DFT results

TlCoInF₆ (C2/m) by r2SCAN+U → Co-site μ_spin magnitude (incl. SOC) 2.61 μ_B
Nb₃WB₄ (Pm) by r²SCAN → avg. Im ε_inter for λ from 800 to 2500 nm 34